* vacuum-separated Hf₀.₅Zr₀.₅O₂ (010) slab containing 6 cation planes and constructed from the non-centrosymmetric orthorhombic structure (space group Pca2_1), polar axis c, Hf and Zr in alternate planes, at -3% biaxial strain, bare: one-shot HSE06 on r2SCAN+rVV10 orbitals and geometries (remark: not checked against measurements; the k-mesh can miss a band edge) electron affinity from the bulk CBM, averaged over both surfaces 2.84 eV
* slab model of the tetragonal HfO₂ (001) surface (P42/nmc, free-standing, 6 cation layers), indexed on a 3.6 × 3.6 × 5.2 Å cell, at -3% biaxial strain, bare: one-shot HSE06 on r2SCAN+rVV10 orbitals and geometries (remark: not checked against measurements; the k-mesh can miss a band edge) electron affinity from the bulk CBM, averaged over both surfaces 2.71 eV
* a free-standing (010) film of 5 cation layers cut from antipolar orthorhombic (Pbca) ZrO2, indexed on a 10.1 × 5.3 × 5.1 Å cell, bare: r2SCAN+rVV10 (remark: not checked against measurements; the k-mesh can miss a band edge) electron affinity from the bulk CBM, averaged over both surfaces 4.58 eV
* 6-cation-layer free-standing (10-10) slab of hexagonal wurtzite GaN (P63mc), 2×1 cell, with 1 NH3 taken up on each face per 33 Å² cell: one-shot HSE06 on r2SCAN+rVV10 orbitals and geometries (remark: not checked against measurements; sensitive to the arrangement of H; the k-mesh can miss a band edge) electron affinity from the bulk CBM, averaged over both surfaces 2.79 eV